Computed values

wurtzite GaN with 33.3% In on the cation sublattice, (0001) film, biaxial strain ε = +1%, one Ga32In16N48 quasirandom cell, no domain walls by DFT (LDA) (remark: not checked against measurements) → piezoelectric modulus e33 1.11 C m⁻², piezoelectric modulus e31 -0.44 C m⁻², piezoelectric modulus e15 -0.32 C m⁻², piezoelectric modulus e31,f of a laterally clamped film -0.78 C m⁻²
wurtzite AlN with In on 16.7% of the cation sites, (0001) film at +2% biaxial strain, one quasi-random Al40In8N48 cell, single domain by DFT (LDA) (remark: not checked against measurements) → piezoelectric modulus e33 1.84 C m⁻², piezoelectric modulus e31 -0.53 C m⁻², piezoelectric modulus e15 -0.27 C m⁻², piezoelectric modulus e31,f of a laterally clamped film -1.18 C m⁻²
Be/Si co-substituted wurtzite GaN with cation-site fractions of 12.5% Be and 12.5% Si, σ = 0, monodomain, single SQS configuration, Ga36Be6Si6N48 by DFT (r2SCAN) (remark: not checked against measurements) → piezoelectric modulus e33 0.44 C m⁻², piezoelectric modulus e31 -0.33 C m⁻², piezoelectric modulus e15 -0.22 C m⁻², piezoelectric modulus e31,f of a laterally clamped film -0.44 C m⁻²
polar orthorhombic (Pca21) HfO2 with Y on 6.25% of the cation sites and compensating vacancies on 1.56% of the O sites, with the dopants filling adjacent cation planes in turn, normal to the polar phase's c axis, stress-free, Hf30Y2O63 cell, single domain, axis 1 the long one and 3 along the polarization as counted from fluorite by DFT (r2SCAN) (remark: not checked against measurements) → piezoelectric modulus e33 -1.24 C m⁻², piezoelectric modulus e31 -1.62 C m⁻², piezoelectric modulus e32 -1.46 C m⁻², piezoelectric modulus e15 -0.23 C m⁻², piezoelectric modulus e24 0.61 C m⁻²
polar orthorhombic Hf0.5Zr0.5O2 with Sn substituting for 6.25% of the cations, zero external stress, one Hf15Zr15Sn2O64 SQS supercell, one domain, index 1 for the long axis and 3 for the polar axis, pointing along P relative to fluorite by DFT (LDA) (remark: not checked against measurements) → piezoelectric modulus e33 -1.76 C m⁻², piezoelectric modulus e31 -1.57 C m⁻², piezoelectric modulus e32 -1.60 C m⁻², piezoelectric modulus e15 -0.22 C m⁻², piezoelectric modulus e24 0.67 C m⁻²
Li/In co-substituted wurtzite ZnO with cation-site fractions of 4.17% Li and 4.17% In, σ = 0, monodomain, single SQS configuration, Zn44Li2In2O48 by r²SCAN+rVV10 (remark: not checked against measurements) → piezoelectric modulus e33 1.41 C m⁻², piezoelectric modulus e31 -0.69 C m⁻², piezoelectric modulus e15 -0.54 C m⁻², piezoelectric modulus e31,f of a laterally clamped film -1.46 C m⁻²
vacancy-compensated Gd-doped Pca2₁ ZrO2, Gd on 6.25% of cation sites and vacancies on 1.56% of O sites, (111) film, +1% biaxial strain, Zr30Gd2O63 SQS cell, single domain, axis 1 = long axis, axis 3 ∥ P (fluorite reference) by DFT (PBEsol) (remark: not checked against measurements) → piezoelectric modulus e33 -0.79 C m⁻², piezoelectric modulus e31 -0.98 C m⁻², piezoelectric modulus e32 -1.52 C m⁻², piezoelectric modulus e15 -0.07 C m⁻², piezoelectric modulus e24 0.90 C m⁻²
wurtzite ZnO with Ca on 8.33% of the cation sites, (0001) film at +2% biaxial strain, one quasi-random Zn44Ca4O48 cell, single domain by r²SCAN+rVV10 (remark: not checked against measurements) → piezoelectric modulus e33 1.84 C m⁻², piezoelectric modulus e31 -0.52 C m⁻², piezoelectric modulus e15 -0.40 C m⁻², piezoelectric modulus e31,f of a laterally clamped film -1.79 C m⁻²
Al,Si-codoped polar orthorhombic (Pca2_1) HfO2 with Al on 12.5% and Si on 6.25% of the cation sites and compensating vacancies on 3.12% of the O sites, zero external stress, one Hf26Al4Si2O62 SQS supercell, one domain, index 1 for the long axis and 3 for the polar axis, pointing along P relative to fluorite by hybrid DFT (HSE06) (remark: not checked against measurements; the polar phase is strongly distorted) → piezoelectric modulus e33 -1.53 C m⁻², piezoelectric modulus e31 -1.65 C m⁻², piezoelectric modulus e32 -1.35 C m⁻², piezoelectric modulus e15 -0.61 C m⁻², piezoelectric modulus e24 0.62 C m⁻²
vacancy-compensated Yb-doped Pca2₁ HfO2, Yb on 6.25% of cation sites and vacancies on 1.56% of O sites, zero external stress, one Hf30Yb2O63 SQS supercell, one domain, index 1 for the long axis and 3 for the polar axis, pointing along P relative to fluorite by hybrid DFT (HSE06) (remark: not checked against measurements) → piezoelectric modulus e33 -1.17 C m⁻², piezoelectric modulus e31 -1.59 C m⁻², piezoelectric modulus e32 -1.31 C m⁻², piezoelectric modulus e15 -0.25 C m⁻², piezoelectric modulus e24 0.52 C m⁻²
polar o-HfO2 co-doped on the cation sublattice with In (6.25%) and Nb (6.25%), zero external stress, one Hf28In2Nb2O64 SQS supercell, one domain, index 1 for the long axis and 3 for the polar axis, pointing along P relative to fluorite by r²SCAN+rVV10 (remark: not checked against measurements) → piezoelectric modulus e33 -1.43 C m⁻², piezoelectric modulus e31 -1.87 C m⁻², piezoelectric modulus e32 -1.49 C m⁻², piezoelectric modulus e15 -0.27 C m⁻², piezoelectric modulus e24 0.66 C m⁻²
La,Gd-codoped polar orthorhombic (Pca2_1) ZrO2 with La on 6.25% and Gd on 6.25% of the cation sites and compensating vacancies on 3.12% of the O sites, zero external stress, one Zr28La2Gd2O62 SQS supercell, one domain, index 1 for the long axis and 3 for the polar axis, pointing along P relative to fluorite by DFT (r2SCAN) (remark: not checked against measurements; the polar phase is strongly distorted; functionals disagree widely) → piezoelectric modulus e33 -0.19 C m⁻²
Be/Ti co-substituted wurtzite AlN with cation-site fractions of 8.33% Be and 8.33% Ti, σ = 0, monodomain, single SQS configuration, Al40Be4Ti4N48 by DFT (PBEsol) (remark: not checked against measurements) → piezoelectric modulus e33 1.87 C m⁻², piezoelectric modulus e31 -0.58 C m⁻², piezoelectric modulus e15 -0.25 C m⁻², piezoelectric modulus e31,f of a laterally clamped film -1.30 C m⁻²
wurtzite GaN with Sc on 8.33% of the cation sites, (0001) film at +1% biaxial strain, one quasi-random Ga44Sc4N48 cell, single domain by r²SCAN+rVV10 (remark: not checked against measurements) → piezoelectric modulus e33 1.16 C m⁻², piezoelectric modulus e31 -0.39 C m⁻², piezoelectric modulus e15 -0.24 C m⁻², piezoelectric modulus e31,f of a laterally clamped film -0.75 C m⁻²
wurtzite Al0.67Sc0.33N with 16.7% Ga on the cation sublattice, σ = 0, monodomain, single SQS configuration, Al24Sc16Ga8N48 by DFT (PBEsol) (remark: not checked against measurements) → piezoelectric modulus e33 2.42 C m⁻², piezoelectric modulus e31 -0.72 C m⁻², piezoelectric modulus e15 -0.26 C m⁻², piezoelectric modulus e31,f of a laterally clamped film -2.30 C m⁻²
vacancy-compensated Ga-doped Pca2₁ Hf0.5Zr0.5O2, Ga on 18.8% of cation sites and vacancies on 4.69% of O sites, zero external stress, one Hf13Zr13Ga6O61 SQS supercell, one domain, index 1 for the long axis and 3 for the polar axis, pointing along P relative to fluorite by DFT (r2SCAN) (remark: not checked against measurements) → piezoelectric modulus e33 -1.46 C m⁻², piezoelectric modulus e31 -1.18 C m⁻², piezoelectric modulus e32 -1.04 C m⁻², piezoelectric modulus e15 -0.08 C m⁻², piezoelectric modulus e24 0.49 C m⁻²
Zn/Si co-substituted wurtzite AlN with cation-site fractions of 8.33% Zn and 8.33% Si, σ = 0, monodomain, single SQS configuration, Al40Zn4Si4N48 by DFT (r2SCAN) (remark: not checked against measurements) → piezoelectric modulus e33 1.34 C m⁻², piezoelectric modulus e31 -0.55 C m⁻², piezoelectric modulus e15 -0.30 C m⁻², piezoelectric modulus e31,f of a laterally clamped film -0.92 C m⁻²
polar orthorhombic (Pca21) ZrO2 with B on 12.5% of the cation sites and compensating vacancies on 3.12% of the O sites, stress-free, one quasi-random Zr28B4O62 cell, single domain, axis 1 the long one and 3 along the polarization as counted from fluorite by DFT (LDA) (remark: not checked against measurements; the polar phase is strongly distorted) → piezoelectric modulus e33 -0.70 C m⁻², piezoelectric modulus e31 -0.29 C m⁻², piezoelectric modulus e32 -0.43 C m⁻², piezoelectric modulus e15 -0.04 C m⁻², piezoelectric modulus e24 0.53 C m⁻²
HfO2 (Pca2₁), biaxially strained (-3%) (001) film, monodomain state, direction 1 the long axis and direction 3 the polar axis, with P measured from fluorite by DFT (PBEsol) (remark: not checked against measurements) → piezoelectric modulus e33 -0.43 C m⁻², piezoelectric modulus e31 -0.69 C m⁻², piezoelectric modulus e32 -1.54 C m⁻², piezoelectric modulus e15 0.04 C m⁻², piezoelectric modulus e24 0.89 C m⁻²
wurtzite AlN with 16.7% Gd on the cation sublattice, (0001) film, biaxial strain ε = -2%, one Al40Gd8N48 quasirandom cell, no domain walls by DFT (PBEsol) (remark: not checked against measurements) → piezoelectric modulus e33 1.27 C m⁻², piezoelectric modulus e31 -0.77 C m⁻², piezoelectric modulus e15 -0.58 C m⁻², piezoelectric modulus e31,f of a laterally clamped film -1.25 C m⁻²
polar orthorhombic (Pca2_1) ZrO2, Si on 6.25% of cation sites, dopants filling adjacent cation planes in turn, planes normal to the polar phase's c axis, stress-free Zr30Si2O64 cell, monodomain, 1 = long axis, 3 = polarization direction with fluorite as the nonpolar reference by DFT (PBEsol) (remark: not checked against measurements) → piezoelectric modulus e33 -1.22 C m⁻², piezoelectric modulus e31 -1.25 C m⁻², piezoelectric modulus e32 -1.91 C m⁻², piezoelectric modulus e15 -0.16 C m⁻², piezoelectric modulus e24 0.77 C m⁻²
vacancy-compensated Mg-doped Pca2₁ Hf0.5Zr0.5O2, Mg on 3.12% of cation sites and vacancies on 1.56% of O sites, (001) film, +3% biaxial strain, Zr16Hf15MgO63 SQS cell, single domain, axis 1 = long axis, axis 3 ∥ P (fluorite reference) by DFT (PBEsol) (remark: not checked against measurements) → piezoelectric modulus e33 -2.32 C m⁻², piezoelectric modulus e31 -3.77 C m⁻², piezoelectric modulus e32 -2.27 C m⁻², piezoelectric modulus e15 -0.74 C m⁻², piezoelectric modulus e24 0.36 C m⁻²
ferroelectric Pca21-phase Hf0.5Zr0.5O2 with uncompensated V_O (3.12% of O sites), (001) film, +2% biaxial strain, Hf16Zr16O62 SQS cell, single domain, axis 1 = long axis, axis 3 ∥ P (fluorite reference) by DFT (LDA) (remark: not checked against measurements) → piezoelectric modulus e33 -2.52 C m⁻², piezoelectric modulus e31 -1.87 C m⁻², piezoelectric modulus e32 -1.66 C m⁻², piezoelectric modulus e15 -0.37 C m⁻², piezoelectric modulus e24 0.58 C m⁻²
wurtzite Al0.67Sc0.33N with Zn on 4.17% of the cation sites and Ti on 4.17% of the cation sites, stress-free, one quasi-random Al28Sc16Ti2Zn2N48 cell, single domain by DFT (r2SCAN) (remark: not checked against measurements) → piezoelectric modulus e33 2.56 C m⁻², piezoelectric modulus e31 -0.67 C m⁻², piezoelectric modulus e15 -0.21 C m⁻², piezoelectric modulus e31,f of a laterally clamped film -2.36 C m⁻²
In/Gd co-substituted wurtzite AlN with cation-site fractions of 12.5% In and 12.5% Gd, σ = 0, monodomain, single SQS configuration, Al36In6Gd6N48 by DFT (PBEsol) (remark: not checked against measurements) → piezoelectric modulus e33 1.63 C m⁻², piezoelectric modulus e31 -0.67 C m⁻², piezoelectric modulus e15 -0.42 C m⁻², piezoelectric modulus e31,f of a laterally clamped film -1.33 C m⁻²
polar orthorhombic ZrO2 with Ge substituting for 6.25% of the cations, zero external stress, one Zr30Ge2O64 SQS supercell, one domain, index 1 for the long axis and 3 for the polar axis, pointing along P relative to fluorite by DFT (r2SCAN) (remark: not checked against measurements) → piezoelectric modulus e33 -1.75 C m⁻², piezoelectric modulus e31 -2.51 C m⁻², piezoelectric modulus e32 -2.06 C m⁻², piezoelectric modulus e15 -0.46 C m⁻², piezoelectric modulus e24 1.06 C m⁻²
Al-substituted polar orthorhombic ZrO2 with Al on 6.25% of cation sites, having compensating vacancies on 1.56% and uncompensated vacancies on 3.12% of its O sites, zero external stress, one Zr30Al2O61 SQS supercell, one domain, index 1 for the long axis and 3 for the polar axis, pointing along P relative to fluorite by DFT (PBEsol) (remark: not checked against measurements) → piezoelectric modulus e33 -1.15 C m⁻², piezoelectric modulus e31 -0.56 C m⁻², piezoelectric modulus e32 -1.22 C m⁻², piezoelectric modulus e15 -0.08 C m⁻², piezoelectric modulus e24 1.05 C m⁻²
Mg/Mo co-substituted wurtzite AlN with cation-site fractions of 12.5% Mg and 4.17% Mo, σ = 0, monodomain, single SQS configuration, Al40Mg6Mo2N48 by DFT (r2SCAN) (remark: not checked against measurements) → piezoelectric modulus e33 1.79 C m⁻², piezoelectric modulus e31 -0.58 C m⁻², piezoelectric modulus e15 -0.25 C m⁻², piezoelectric modulus e31,f of a laterally clamped film -1.23 C m⁻²
wurtzite-structure ZnO with 8.33% cation-site occupancy by aluminum and 4.17% charge-compensating metal-site vacancies, σ = 0, monodomain, single SQS configuration, Zn42Al4O48 by DFT (PBEsol) (remark: not checked against measurements) → piezoelectric modulus e33 1.24 C m⁻², piezoelectric modulus e31 -0.60 C m⁻², piezoelectric modulus e15 -0.47 C m⁻², piezoelectric modulus e31,f of a laterally clamped film -1.20 C m⁻²
wurtzite Al0.67Sc0.33N with La on 12.5% of the cation sites, stress-free, one quasi-random Al26Sc16La6N48 cell, single domain by r²SCAN+rVV10 (remark: not checked against measurements) → piezoelectric modulus e33 2.20 C m⁻², piezoelectric modulus e31 -0.71 C m⁻², piezoelectric modulus e15 -0.41 C m⁻², piezoelectric modulus e31,f of a laterally clamped film -1.97 C m⁻²
vacancy-compensated Y-doped Pca2₁ ZrO2, Y on 6.25% of cation sites and vacancies on 1.56% of O sites, (001) film, +2% biaxial strain, Zr30Y2O63 SQS cell, single domain, axis 1 = long axis, axis 3 ∥ P (fluorite reference) by DFT (LDA) (remark: not checked against measurements) → piezoelectric modulus e33 -2.13 C m⁻², piezoelectric modulus e31 -1.82 C m⁻², piezoelectric modulus e32 -1.76 C m⁻², piezoelectric modulus e15 -0.35 C m⁻², piezoelectric modulus e24 0.61 C m⁻²
Zn/Si co-substituted wurtzite GaN with cation-site fractions of 8.33% Zn and 8.33% Si, σ = 0, monodomain, single SQS configuration, Ga40Zn4Si4N48 by DFT (PBEsol) (remark: not checked against measurements) → piezoelectric modulus e33 0.71 C m⁻², piezoelectric modulus e31 -0.44 C m⁻², piezoelectric modulus e15 -0.28 C m⁻², piezoelectric modulus e31,f of a laterally clamped film -0.62 C m⁻²